First-principles data

IrPt2PdSi4 [Pm] by PET-OMAD-S (machine-learned potential) -> bulk modulus 192 GPa
TiTaCo3Al3 [Pmm2] by revPBE -> density of states within about 0.2 eV of the Fermi level 0.896 states/eV per atom